| Crystal | System | Theory | Remark | Result |
|---|---|---|---|---|
| amorphous In-Ga mixed oxide with a molar In-to-Ga ratio of 3:1 | O atom (bonded to 4 In; 1.82 Å from the defect) at interstitial H (charge -1; as a hydroxyl; nearest metals In at 2.6 Å, In at 2.6 Å, In at 2.7 Å, In at 2.7 Å and In at 3.1 Å) | r²SCAN | such values missed their lab check; a learned potential made the glass; metals trap two of the electrons, and in HSE06 such forms are almost never as stable as charge +1; includes a lasting rearrangement of the glass | oxygen-17 quadrupolar coupling C_Q -2.68 MHz; asymmetry ηQ of the quadrupole coupling tensor 0.37 |
| amorphous Ga-Zn oxide (Ga:Zn = 1:1) | O atom (bonded to 1 Ga and 2 Zn; 2.42 Å from the defect) at an O vacancy (charge +2; the missing O was bonded to 2 Ga and 1 Zn; nearest metals Zn at 1.8 Å, Ga at 2.0 Å, Ga at 2.4 Å, Ga at 3.0 Å and Zn at 3.2 Å) | r²SCAN | such values missed their lab check; a learned potential made the glass | oxygen-17 quadrupolar coupling C_Q 5.07 MHz; asymmetry ηQ of the quadrupole coupling tensor 0.75 |
| amorphous In-Zn oxide (In:Zn = 2:1) | O atom (bonded to 4 In; 3.41 Å from the defect) at an O vacancy holding two H (charge 0; as two H on metals; the missing O was bonded to 4 In; nearest metals In at 1.9 Å, In at 2.1 Å, In at 2.4 Å, In at 2.6 Å and In at 3.4 Å) | LAK on r2SCAN geometries | such values missed their lab check; a learned potential made the glass | oxygen-17 quadrupolar coupling C_Q -1.93 MHz |
| amorphous In-Ga-Zn-O (In:Ga:Zn = 1:4:1) | O atom (bonded to 1 In, 1 Ga and 1 Zn; 3.23 Å from the defect) at interstitial H (charge -1; as H on metal; nearest metals Ga at 1.6 Å, Ga at 1.6 Å, Ga at 2.5 Å, Ga at 3.1 Å and Ga at 3.3 Å) | r²SCAN | such values missed their lab check; a learned potential made the glass; usually not the lowest form at this charge; includes a lasting rearrangement of the glass; the sign means little, as η is near 1 | oxygen-17 quadrupolar coupling C_Q 4.08 MHz; asymmetry ηQ of the quadrupole coupling tensor 0.93 |
| amorphous In-Ga-Zn-O (In:Ga:Zn = 2:3:1) | O atom (bonded to 1 In and 2 Ga; 2.72 Å from the defect) at an O vacancy with one H 2.0 Å away (charge -1; as H on metal; the missing O was bonded to 1 In and 2 Ga; the metals nearest to the vacant site are In at 1.5 Å, Ga at 2.0 Å, Ga at 2.6 Å, Zn at 3.3 Å and Ga at 3.4 Å) | LAK on r2SCAN geometries | such values missed their lab check; a learned potential made the glass; it may ionize in a larger cell; metals trap two of the electrons, and in HSE06 such forms are almost never as stable as charge +1 | oxygen-17 quadrupolar coupling C_Q 4.57 MHz |
| amorphous Ga-Zn oxide (Ga:Zn = 2:1) | O atom (bonded to 1 Ga and 2 Zn; 2.92 Å from the defect) at an O vacancy holding one H (charge -1; as H on metal; the missing O was bonded to 3 Ga; nearest metals Ga at 1.2 Å, Ga at 1.8 Å, Ga at 2.8 Å, Ga at 2.9 Å and Zn at 3.5 Å) | HSE06 on r2SCAN geometries | such values missed their lab check; a learned potential made the glass; metals trap two of the electrons | oxygen-17 quadrupolar coupling C_Q 4.55 MHz |
| amorphous In-Zn oxide (In:Zn = 1:1) | O atom (bonded to 2 In and 2 Zn; 3.81 Å from the defect) (the higher in coupling of 2 such) at interstitial H (charge -1; as a hydroxyl; nearest metals In at 2.6 Å, In at 2.7 Å, In at 3.2 Å, In at 3.2 Å and In at 3.4 Å) | LAK on r2SCAN geometries | such values missed their lab check; a learned potential made the glass; it may ionize in a larger cell; metals trap two of the electrons, and in HSE06 such forms are almost never as stable as charge +1 | oxygen-17 quadrupolar coupling C_Q 2.84 MHz |
| amorphous In-Zn oxide (In:Zn = 1:2) | O atom (bonded to 2 In and 2 Zn; 2.90 Å from the defect) at an O vacancy with one H 3.9 Å away (charge -1; as H on metal; the missing O was bonded to 1 In and 3 Zn; the metals nearest to the vacant site are In at 1.7 Å, Zn at 1.8 Å, In at 2.4 Å, In at 2.5 Å and Zn at 3.2 Å) | HSE06 on r2SCAN geometries | such values missed their lab check; a learned potential made the glass; it may ionize in a larger cell; metals trap two of the electrons, and in HSE06 such forms are almost never as stable as charge +1; includes a lasting rearrangement of the glass | oxygen-17 quadrupolar coupling C_Q -2.98 MHz |
| amorphous In-Ga mixed oxide with a molar In-to-Ga ratio of 2:1 | O atom (bonded to 3 In and 1 Ga; 3.93 Å from the defect) at an O vacancy (charge 0; the missing O was bonded to 4 In; nearest metals In at 1.7 Å, In at 1.9 Å, In at 2.3 Å, In at 2.4 Å and Ga at 3.5 Å) | r²SCAN | such values missed their lab check; a learned potential made the glass; it may ionize in a larger cell | oxygen-17 quadrupolar coupling C_Q -2.31 MHz; asymmetry ηQ of the quadrupole coupling tensor 0.50 |
| amorphous Ga-Zn mixed oxide with a molar Ga-to-Zn ratio of 1:2 | O atom (bonded to 1 Ga and 2 Zn; 3.36 Å from the defect) at interstitial H (charge -1; as a hydroxyl; nearest metals Zn at 2.4 Å, Zn at 2.4 Å, Zn at 2.4 Å, Zn at 2.7 Å and Ga at 2.9 Å) | HSE06 on r2SCAN geometries | such values missed their lab check; a learned potential made the glass; it may ionize in a larger cell; metals trap two of the electrons, and in HSE06 such forms are almost never as stable as charge +1; includes a lasting rearrangement of the glass | oxygen-17 quadrupolar coupling C_Q 5.29 MHz |
| amorphous In-Ga oxide (In:Ga = 1:2) | O atom (bonded to 2 In and 1 Ga at 1.88 to 2.19 Å), defect-free, quenched sample 7 | r2SCAN with semicore states | such values missed their lab check; a learned potential made the glass | oxygen-17 quadrupolar coupling C_Q 4.35 MHz |
| amorphous Ga-Zn mixed oxide with a molar Ga-to-Zn ratio of 5:1 | O atom (of a hydroxyl; neighbours Ga at 2.08 Å (which has 6 O), Zn at 2.08 Å (3 O), Ga at 2.18 Å (5 O); H at 0.997 Å; 1.0 Å from the defect) at interstitial H (charge -1; as a hydroxyl; nearest metals Zn at 2.2 Å, Ga at 2.6 Å, Ga at 2.7 Å, Ga at 2.8 Å and Ga at 2.9 Å) | r²SCAN | such values missed their lab check; a learned potential made the glass; metals trap two of the electrons; includes a lasting rearrangement of the glass | oxygen-17 quadrupolar coupling C_Q -4.31 MHz; asymmetry ηQ of the quadrupole coupling tensor 0.36 |